First-principles data

crystal  symmetry  functional  result
SrPbF6  Fm-3m  DFT (r2SCAN)  electron DOS effective mass 1.0 m_e; effective DOS Nc (T = 300 K) 2.7e+19 per cm³; energy separation to the next conduction band 4.60 eV; valence-band hole effective mass 7.6 m_e; effective hole mass for density of states calculations 25 m_e; effective density of states in the valence band at 300 K 3.1e+21 per cm³
NaHSO4  P2_1/c  DFT (r2SCAN)  single-crystal elastic constant C11 48.3 GPa; single-crystal elastic constant C12 24.7 GPa; single-crystal elastic constant C13 21.8 GPa; single-crystal elastic constant C22 40.3 GPa; single-crystal elastic constant C23 24.8 GPa; single-crystal elastic constant C33 48.8 GPa
Rb3Y3PuO8  R-3m  r2SCAN+U  opposite-spin valence band edge below the VBM 1.32 eV; opposite-spin conduction band edge above the CBM 1.16 eV
K2CdSb(SH)S3  P-1  r2SCAN+rVV10  Vzz(Cd) 5.06 ×10²¹ V/m²; ηQ(Cd) 0.39; Vzz(Sb) -27.8 ×10²¹ V/m²; ηQ(Sb) 0.04; Sb quadrupolar coupling constant CQ (absolute value) 366 MHz; position of the highest-frequency peak in the antimony NQR spectrum 110 MHz